Simulation summary

* NaGaTe2 (I4/mcm): r2SCAN+rVV10 average atomic basin volume of sodium from Bader analysis 10.8 Å3, average atomic basin volume of gallium from Bader analysis 16.6 Å3, average atomic basin volume of tellurium from Bader analysis 43.0 Å3
* NiGa2SnO6 (R3): r2SCAN+U average atomic basin volume of nickel from Bader analysis 8.9 Å3, average atomic basin volume of gallium from Bader analysis 7.3 Å3, average atomic basin volume of tin from Bader analysis 10.0 Å3, average atomic basin volume of oxygen from Bader analysis 11.7 Å3
* Na2Cu2SnS4 (C2/m): r2SCAN average atomic basin volume of sodium from Bader analysis 9.8 Å3, average atomic basin volume of copper from Bader analysis 12.8 Å3, average atomic basin volume of tin from Bader analysis 15.1 Å3, average atomic basin volume of sulfur from Bader analysis 28.2 Å3
* ZrPdZn2 (F-43m): r2SCAN average atomic basin volume of zirconium from Bader analysis 13.9 Å3, average atomic basin volume of palladium from Bader analysis 20.4 Å3, average atomic basin volume of zinc from Bader analysis 14.9 Å3
* MgWO3(TeO3) (R3): r2SCAN+rVV10 average atomic basin volume of magnesium from Bader analysis 4.5 Å3, average atomic basin volume of tungsten from Bader analysis 9.3 Å3, average atomic basin volume of tellurium from Bader analysis 17.1 Å3, average atomic basin volume of oxygen from Bader analysis 15.5 Å3
* EuP5O14 (P2_1/c): r2SCAN average atomic basin volume of europium from Bader analysis 14.8 Å3, average atomic basin volume of phosphorus from Bader analysis 2.9 Å3, average atomic basin volume of oxygen from Bader analysis 15.9 Å3
* Rb2AgYCl6 (P2_1/c): r2SCAN+rVV10 average atomic basin volume of rubidium from Bader analysis 28.3 Å3, average atomic basin volume of silver from Bader analysis 19.0 Å3, average atomic basin volume of yttrium from Bader analysis 13.7 Å3, average atomic basin volume of chlorine from Bader analysis 32.7 Å3
* MgNi2Ga3 (Cmcm): r2SCAN average atomic basin volume of magnesium from Bader analysis 6.8 Å3, average atomic basin volume of nickel from Bader analysis 15.8 Å3, average atomic basin volume of gallium from Bader analysis 16.9 Å3
* C12H10Mn2N4O10 (P21/c): r2SCAN+rVV10 average atomic basin volume of manganese from Bader analysis 10.5 Å3, average atomic basin volume of carbon from Bader analysis 7.8 Å3, average atomic basin volume of oxygen from Bader analysis 16.5 Å3, average atomic basin volume of nitrogen from Bader analysis 14.2 Å3, average atomic basin volume of hydrogen from Bader analysis 4.0 Å3
* MgZr3NiIr2Al2 (Amm2): r2SCAN average atomic basin volume of magnesium from Bader analysis 5.9 Å3, average atomic basin volume of zirconium from Bader analysis 14.3 Å3, average atomic basin volume of nickel from Bader analysis 27.1 Å3, average atomic basin volume of iridium from Bader analysis 29.9 Å3, average atomic basin volume of aluminum from Bader analysis 9.8 Å3
* Rb4CeY3Te8 (R-3m): r2SCAN+rVV10 average atomic basin volume of rubidium from Bader analysis 29.8 Å3, average atomic basin volume of cerium from Bader analysis 22.7 Å3, average atomic basin volume of yttrium from Bader analysis 16.8 Å3, average atomic basin volume of tellurium from Bader analysis 51.1 Å3
* Na2LiAg3Cl6 (C2/m): r2SCAN average atomic basin volume of sodium from Bader analysis 8.9 Å3, average atomic basin volume of lithium from Bader analysis 4.0 Å3, average atomic basin volume of silver from Bader analysis 19.5 Å3, average atomic basin volume of chlorine from Bader analysis 28.5 Å3
* ScTi3Sn2N2 (P3m1): r2SCAN average atomic basin volume of scandium from Bader analysis 10.5 Å3, average atomic basin volume of titanium from Bader analysis 10.2 Å3, average atomic basin volume of tin from Bader analysis 26.8 Å3, average atomic basin volume of nitrogen from Bader analysis 12.8 Å3
* Na2V3Br8 (R-3m): r2SCAN+U+rVV10 average atomic basin volume of sodium from Bader analysis 10.0 Å3, average atomic basin volume of vanadium from Bader analysis 12.3 Å3, average atomic basin volume of bromine from Bader analysis 35.6 Å3
* Gd2ZnO4 (C2/m): r2SCAN average atomic basin volume of gadolinium from Bader analysis 14.5 Å3, average atomic basin volume of zinc from Bader analysis 13.6 Å3, average atomic basin volume of oxygen from Bader analysis 14.8 Å3
* cubic perovskite CsYbF3 (Pm-3m): r2SCAN average atomic basin volume of cesium from Bader analysis 33.8 Å3, average atomic basin volume of ytterbium from Bader analysis 14.8 Å3, average atomic basin volume of fluorine from Bader analysis 16.1 Å3
* ZrGeTe3Se (Cmc2_1): r2SCAN+rVV10 average atomic basin volume of zirconium from Bader analysis 14.4 Å3, average atomic basin volume of germanium from Bader analysis 19.8 Å3, average atomic basin volume of tellurium from Bader analysis 35.9 Å3, average atomic basin volume of selenium from Bader analysis 32.0 Å3
* zinc hexathiohypodiphosphate (Zn2P2S6) (P-1): r2SCAN+rVV10 average atomic basin volume of zinc from Bader analysis 12.8 Å3, average atomic basin volume of phosphorus from Bader analysis 10.9 Å3, average atomic basin volume of sulfur from Bader analysis 27.1 Å3
* Ba2Au3Al4Si (P-4m2): r2SCAN average atomic basin volume of barium from Bader analysis 25.0 Å3, average atomic basin volume of gold from Bader analysis 33.9 Å3, average atomic basin volume of aluminum from Bader analysis 11.1 Å3, average atomic basin volume of silicon from Bader analysis 27.5 Å3
* scheelite-type NaLaMo2O8 (I-4): r2SCAN average atomic basin volume of sodium from Bader analysis 8.6 Å3, average atomic basin volume of lanthanum from Bader analysis 17.8 Å3, average atomic basin volume of molybdenum from Bader analysis 9.9 Å3, average atomic basin volume of oxygen from Bader analysis 14.9 Å3
* Ta6NiAu (Pm-3): r2SCAN average atomic basin volume of tantalum from Bader analysis 16.4 Å3, average atomic basin volume of nickel from Bader analysis 15.8 Å3, average atomic basin volume of gold from Bader analysis 21.7 Å3
* Pd3Si (I-4): r2SCAN average atomic basin volume of palladium from Bader analysis 15.7 Å3, average atomic basin volume of silicon from Bader analysis 10.0 Å3
* Cs4AuIBr2 (P2/m): r2SCAN+rVV10 average atomic basin volume of cesium from Bader analysis 41.3 Å3, average atomic basin volume of gold from Bader analysis 53.9 Å3, average atomic basin volume of iodine from Bader analysis 61.2 Å3, average atomic basin volume of bromine from Bader analysis 49.0 Å3
* Y3ScSb4 (P2/c): r2SCAN+rVV10 average atomic basin volume of yttrium from Bader analysis 16.7 Å3, average atomic basin volume of scandium from Bader analysis 12.7 Å3, average atomic basin volume of antimony from Bader analysis 41.3 Å3
* Zn11Sn (I41/amd): r2SCAN average atomic basin volume of zinc from Bader analysis 14.9 Å3, average atomic basin volume of tin from Bader analysis 24.8 Å3
* Sc2V4Ga3C3 (C2/c): r2SCAN average atomic basin volume of scandium from Bader analysis 10.6 Å3, average atomic basin volume of vanadium from Bader analysis 9.7 Å3, average atomic basin volume of gallium from Bader analysis 19.8 Å3, average atomic basin volume of carbon from Bader analysis 12.1 Å3
* CrRuRh2 (I4/mmm): r2SCAN average atomic basin volume of chromium from Bader analysis 9.7 Å3, average atomic basin volume of ruthenium from Bader analysis 14.7 Å3, average atomic basin volume of rhodium from Bader analysis 15.0 Å3
* Nb2Ru5GaSi2 (P4/mbm): r2SCAN average atomic basin volume of niobium from Bader analysis 14.0 Å3, average atomic basin volume of ruthenium from Bader analysis 17.3 Å3, average atomic basin volume of gallium from Bader analysis 11.6 Å3, average atomic basin volume of silicon from Bader analysis 8.6 Å3
* SrMg2Ag (Cmcm): r2SCAN average atomic basin volume of strontium from Bader analysis 22.8 Å3, average atomic basin volume of magnesium from Bader analysis 18.1 Å3, average atomic basin volume of silver from Bader analysis 49.2 Å3
* Y5Mg4Ag (P4/mmm): r2SCAN average atomic basin volume of yttrium from Bader analysis 22.4 Å3, average atomic basin volume of magnesium from Bader analysis 30.4 Å3, average atomic basin volume of silver from Bader analysis 34.8 Å3
* U2H2Br3Cl (P3m1): r2SCAN+rVV10 average atomic basin volume of uranium from Bader analysis 20.3 Å3, average atomic basin volume of hydrogen from Bader analysis 7.3 Å3, average atomic basin volume of bromine from Bader analysis 33.9 Å3, average atomic basin volume of chlorine from Bader analysis 29.5 Å3
* SrMoMnP2 (I-4m2): r2SCAN average atomic basin volume of strontium from Bader analysis 19.0 Å3, average atomic basin volume of molybdenum from Bader analysis 16.7 Å3, average atomic basin volume of manganese from Bader analysis 12.2 Å3, average atomic basin volume of phosphorus from Bader analysis 24.2 Å3